Computed values

formula, symmetry, system, theory, result
TaSTe, F-43m, on the lattice of HfSTe, PBEsol, density of states within about 0.4 eV of the Fermi level 0.646 states/eV per atom; elastic constant C11 11.72 GPa; elastic constant C12 35.21 GPa; elastic constant C44 -8.88 GPa
SrCuNiP2, F222, I-4m2 order, optPBE-vdW, density of states within about 0.4 eV of the Fermi level 0.336 states/eV per atom